Simulation summary

rev-vdW-DF2 predicts that CH$_{2}$CHCHCH$_{2}$O* + O* → CH$_{2}$CHCHCHO* + OH* on Rh(111) (remark: this method missed its lab check; a lower path, on which other bonds change too, may exist; only an estimate, as no saddle converged) has an activation energy E$_{a}$ (reference: reactants adsorbed separately) of 1.22 eV.
optB88-vdW//rev-vdW-DF2 gives the step from cyclo[C(CHCH$_{3}$)CHCHCHCHCH]* and O* (initial state) to cyclo[C(CHCH$_{2}$)CHCHCHCHCH]* and OH* (final state) on the Ru(0001) facet (remark: the same calculation in rev-vdW-DF2 missed its lab check) an activation energy E$_{a}$ (reference: reactants adsorbed separately) of 1.63 eV.
rev-vdW-DF2 gives the bimolecular surface reaction of MoF$_{5}$ and AlH$_{2}$ adsorbates to MoF$_{4}$ and AlH$_{2}$F adsorbates on the (110) face of molybdenum (remark: this method missed its lab check) an activation energy E$_{a}$ (reference: reactants adsorbed separately) of 0.35 eV.
optB88-vdW//rev-vdW-DF2 gives CH$_{3}$C(O)O* + O* → CH$_{2}$C(O)O* + OH* on Ir(211) (remark: the same calculation in rev-vdW-DF2 missed its lab check) an activation energy E$_{a}$ (reference: reactants adsorbed separately) of 2.13 eV.